Computed values

Within rev-vdW-DF2, the band of the antisymmetric C-H stretch of CH3 bonded to Si (6 modes per cell) at the reacting site after the step Hf-O-H* + SiMe3(NMe2) → Hf-O-SiMe3* + HNMe2 (earlier: HfCl4 binds at O-H and loses Cl as HCl, then H2O replaces the grafted group's Cl with OH, releasing HCl (three times)) on OH-terminated α-cristobalite SiO2(101) with 4.9 single Si-OH groups per nm² (1.6 nm² supercell) (remark: another conformer than in r2SCAN+rVV10; the product may have lower forms) is found to have a d_avg of the bonds involved in the stretching mode of 1.103 Å.